Relaxed structures from a DFT study of a free-standing (001) film of 6 cation layers cut from polar orthorhombic (Pca21) Hf0.5Zr0.5O2; polar axis c, Hf and Zr in alternate planes, with 1 HCl taken up on each face per 26 Å² cell, faces named by its polarization as cut

They can include metastable forms, forms that only their symmetry keeps from distorting, and reference structures, such as a clean host or a free molecule. Many lattices were held, and may come from another functional. Learned potentials proposed many of the starting structures, and made any amorphous part.

A film (2 Cl, 2 H, 6 Hf, 24 O and 6 Zr atoms), relaxed in r2SCAN+rVV10:
40
Lattice="5.0381 0 0 -0.0016 5.2489 0 0 0 30.9" pbc="T T F"
Cl 2.454 0.379 7.021
H 4.199 1.268 7.349
O 4.761 1.732 8.009
O 0.147 4.342 8.095
Hf 1.047 0.566 9.053
Zr 4.034 3.313 9.203
O 2.489 1.896 9.99
O 2.54 4.542 10.027
O 0.036 2.023 10.516
O 5.026 4.662 10.611
Hf 3.574 0.698 11.427
Zr 1.477 3.292 11.445
O 2.984 2.423 12.473
O 2.13 5.042 12.51
O 4.644 0.647 13.194
O 0.464 3.261 13.235
Zr 3.997 2.379 14.272
Hf 1.07 5.005 14.266
O 2.5 1.031 15.164
O 2.562 3.679 15.163
O 0.041 1.141 15.674
O 5.017 3.79 15.686
Zr 1.479 2.436 16.569
Hf 3.59 5.067 16.579
O 2.965 1.546 17.629
O 2.136 4.154 17.645
O 0.426 2.404 18.339
O 4.646 5.04 18.348
Zr 3.993 1.526 19.425
Hf 1.049 4.109 19.391
O 2.496 0.139 20.187
O 2.508 2.784 20.372
O 5.003 2.923 20.81
O 0.032 0.258 20.864
Hf 3.523 4.238 21.552
Zr 1.476 1.513 21.897
O 2.759 0.374 22.729
O 2.481 3.09 22.887
H 2.345 3.272 23.82
Cl 0.089 1.718 23.879

A film (2 Cl, 2 H, 6 Hf, 24 O and 6 Zr atoms), relaxed in r2SCAN+rVV10:
40
Lattice="5.0381 0 0 -0.0016 5.2489 0 0 0 30.9" pbc="T T F"
Cl 2.669 3.112 6.988
H 0.931 3.949 7.437
O 0.357 4.371 8.116
O 4.996 1.731 8.175
Zr 4.013 3.141 9.056
Hf 1.004 0.63 9.384
O 2.509 1.87 10.082
O 2.529 4.518 10.094
O 4.971 4.595 10.622
O 0.014 1.947 10.726
Hf 3.556 0.624 11.537
Zr 1.465 3.276 11.521
O 2.934 2.362 12.572
O 2.066 5.007 12.592
O 4.586 0.563 13.307
O 0.427 3.21 13.319
Zr 3.961 2.322 14.354
Hf 1.033 4.943 14.372
O 2.463 0.974 15.256
O 2.528 3.621 15.256
O 0.009 1.083 15.769
O 4.982 3.726 15.781
Zr 1.444 2.382 16.664
Hf 3.557 5.006 16.671
O 2.954 1.502 17.702
O 2.091 4.115 17.74
O 4.616 4.966 18.428
O 0.436 2.337 18.464
Zr 3.965 1.469 19.492
Hf 1.024 4.064 19.509
O 2.479 0.099 20.326
O 2.526 2.74 20.419
O 5.033 0.221 20.907
O 4.979 2.866 20.948
Zr 1.489 1.45 21.734
Hf 3.538 4.199 21.882
O 2.642 0.423 22.841
O 2.215 3.032 22.927
H 1.653 3.497 23.587
Cl 4.95 4.395 23.912

A film (2 Cl, 2 H, 6 Hf, 24 O and 6 Zr atoms), relaxed in r2SCAN+rVV10:
40
Lattice="5.0381 0 0 -0.0016 5.2489 0 0 0 31.2" pbc="T T F"
Cl 0.558 4.09 6.99
O 1.389 1.38 7.877
H 2.468 2.692 7.993
O 3.047 3.352 8.459
Zr 4.965 2.373 8.747
Hf 2.02 5.119 9.031
O 3.802 0.777 9.285
O 0.512 3.897 10.048
O 1.004 1.334 10.371
O 2.752 4.469 11.047
Hf 4.509 0.198 11.297
Zr 1.682 2.857 11.699
O 3.429 1.821 11.915
O 0.109 3.989 12.686
O 0.626 1.235 12.921
O 2.358 3.412 13.677
Zr 4.122 2.386 13.9
Hf 1.258 5.025 14.31
O 3.025 0.768 14.528
O 4.762 3.881 15.298
O 0.245 1.332 15.505
O 1.973 4.46 16.284
Hf 3.741 0.199 16.495
Zr 0.895 2.818 16.896
O 2.677 1.844 17.089
O 4.378 3.981 17.895
O 4.9 1.227 18.108
O 1.569 3.356 18.887
Zr 3.347 2.39 19.103
Hf 0.486 4.994 19.483
O 2.312 0.686 19.616
O 4.029 3.847 20.481
O 4.559 1.31 20.755
O 1.249 4.436 21.437
Hf 2.922 0.231 21.618
O 2.031 1.903 22.124
Zr 0.237 2.791 22.06
O 3.924 4.299 22.994
H 4.018 4.499 23.931
Cl 4.752 1.726 24.21

A film (2 Cl, 2 H, 6 Hf, 24 O and 6 Zr atoms), relaxed in r2SCAN+rVV10:
40
Lattice="5.0381 0 0 -0.0016 5.2489 0 0 0 31.1" pbc="T T F"
Cl 4.973 1.462 6.975
H 2.176 2.29 7.168
O 2.423 2.08 8.076
O 0.304 4.173 8.36
Hf 1.3 0.545 8.941
Zr 4.016 3.032 9.151
O 2.75 4.578 9.629
O 4.953 1.355 10.163
O 2.417 1.67 10.599
O 4.782 3.822 10.977
Hf 3.514 0.149 11.498
Zr 0.997 2.483 11.879
O 2.267 4.062 12.405
O 4.96 0.923 12.815
O 2.453 1.225 13.188
O 0.02 3.47 13.563
Hf 1.384 4.91 14.164
Zr 3.875 2.124 14.479
O 2.308 3.32 15.074
O 0.096 0.732 15.454
O 2.616 0.724 15.786
O 4.829 3.327 16.183
Zr 1.353 2.115 16.766
Hf 3.9 4.913 17.089
O 2.534 3.464 17.692
O 4.973 1.219 18.051
O 2.443 0.911 18.421
O 4.763 4.073 18.873
Zr 3.498 2.483 19.368
Hf 1.027 0.12 19.752
O 2.229 3.782 20.284
O 4.995 1.701 20.62
O 2.479 1.335 21.06
O 0.306 4.642 21.691
Zr 1.338 2.909 22.094
Hf 3.894 0.657 22.329
O 2.939 4.073 22.926
O 4.82 2.209 23.107
H 3.605 3.425 23.268
Cl 2.269 1.381 24.125
